{"compound": "YTaAl", "space_group": "P4/nmm", "system": "neutral Al vacancy, 24-atom cell, from the pure elements", "method": "GGA-PBEsol", "formation energy [eV]": 2.41}
{"compound": "Mg9In2Al", "space_group": "P4/mmm", "system": "neutral N interstitial, 48-atom cell", "method": "r²SCAN+rVV10+SOC", "density of states within about 0.4 eV of the Fermi level [states/eV per atom]": 0.383}
{"compound": "hexagonal GaRuMg2", "space_group": "P6_3/mmc", "system": "cobalt on the ruthenium site, 1 of 8 replaced", "method": "GGA-PBEsol", "density of states within about 0.4 eV of the Fermi level [states/eV per atom]": 0.557}
{"compound": "trigonal KAsSeO6", "space_group": "P312", "system": "neutral selenium interstitial, 27 atoms per supercell", "method": "r²SCAN", "largest shift of a host atom [Å]": 2.218}
{"compound": "UCu2Ge2", "space_group": "I4/mmm", "system": "(100) surface, 4.0 Å film", "measured": "bulk UCu2Ge2 (ThCr2Si2 type, I4/mmm): band gap 0 eV (a metal, no gap)", "method": "HSE12", "calculated band gap [eV]": 0.00}
{"compound": "Al5As3Sb2", "space_group": "R3m", "system": "Ge substituting for As (site 1 of 3), 1 in 21", "method": "HSE", "calculated widest gap near the Fermi level [eV]": 1.310, "calculated gap between filled and empty levels [eV]": 0.000}
{"compound": "orthorhombic SnPtSe", "space_group": "Pca2_1", "system": "(100) surface plane, 6.3 Å thin film", "method": "GGA-PBEsol", "ionization energy [eV]": 4.49}
{"compound": "CdZn4S4Se", "space_group": "I-4m2", "system": "(100) surface, 7.8 Å film", "method": "r²SCAN", "surface energy [J/m2]": 0.48}